Computed values

SiO2 (nitrided) on SiC (4H polytype, (11-20) plane), C dangling bond (backed by three Si) (charge -1; 0.7 Å into the 4H-SiC from the interface; nearest its centre are C at 0.0 Å, Si at 1.8 Å and Si at 1.8 Å) in a stack
functional: PBEsol on HSE06 geometries
remark: atoms' shifts narrowly missed their lab check; one small model of the interface
defect-induced C 1s BE shift in the initial-state approximation (one atom, 0.0 Å from the defect center): -1.85 eV
change in Si 2p binding energy on introducing the defect (initial-state model, 3-atom average at 1.8 Å from the defect centre): -0.92 eV
defect-induced O 1s BE shift in the initial-state approximation (one atom, 2.8 Å from the defect center): -0.64 eV
defect-induced O 1s BE shift in the initial-state approximation (one atom, 2.9 Å from the defect center): -0.63 eV
defect-induced N 1s BE shift in the initial-state approximation (one atom, 3.0 Å from the defect center): -0.61 eV
defect-induced C 1s BE shift without final-state effects (one atom 3.0 Å from the defect center, lower signed value of the 2 site types there): -0.65 eV